Computed values

ordered Mg0.5Cd0.5S (space group P-4m2) by AM05 -> heat of formation -0.97 eV atom⁻¹
MoTaNb2C2 (space group P3m1) by PET-OMAD-S (machine-learned potential) -> compression modulus 219 GPa
Ag2ZnSiSTe3 (space group Cm) by TM -> heat of formation -0.13 eV atom⁻¹
Tl2SnHg2Te4 (space group C2/m) by MS0 (remark: doubtful: it includes the strain energy of another functional's geometry) -> heat of formation -0.19 eV atom⁻¹